With r2SCAN+rVV10, we obtain for Au₃Pd₃Sn₂ in Pmm2, no. 25 (-2.4% equibiaxial strain in (001)) a mean density of states in a window of roughly ±0.2 eV centred on EF of 0.393 states/eV per atom.
Calculations on gallium in Cmce, no. 64 (uniaxial strain ε = +1% along [010]) with DFT-PBE yield a mean density of states in a window of roughly ±0.2 eV centred on EF of 0.211 states/eV per atom and an average Fermi velocity of 7.975 10⁵ m/s.
Calculations on CTaV in P3m1, no. 156 with DFT-PBEsol yield a mean density of states in a window of roughly ±0.2 eV centred on EF of 0.392 states/eV per atom and an average Fermi velocity of 2.561 10⁵ m/s.
With DFT-PBE, we obtain for CuIr in P-6m2, no. 187 a mean density of states in a window of roughly ±0.2 eV centred on EF of 1.199 states/eV per atom and an average Fermi velocity of 3.004 10⁵ m/s.
With DFT-PBEsol, we obtain for Cu₂NiSn in Cmcm, no. 63 (-1% equibiaxial strain in (001)) a mean density of states in a window of roughly ±0.2 eV centred on EF of 0.443 states/eV per atom.
With DFT (r2SCAN), we obtain for rutile tantalum dioxide (-0.5% equibiaxial strain in (001)) a mean density of states in a window of roughly ±0.2 eV centred on EF of 0.362 states/eV per atom, an energy relative to the unstrained structure of 1.173 meV/atom and an average in-plane normal stress (+ tensile, − compressive) of -2.553 GPa.
With DFT (r2SCAN), we obtain for Al₂CaSi₂ in P-3m1, no. 164 (at the lattice parameters of SrAl₂Si₂) a mean density of states in a window of roughly ±0.2 eV centred on EF of 0.066 states/eV per atom.
Calculations on TaTiSe4 in P-6m2 with PBE+D3(BJ) yield a mean density of states in a window of roughly ±0.2 eV centred on EF of 0.590 states/eV per atom.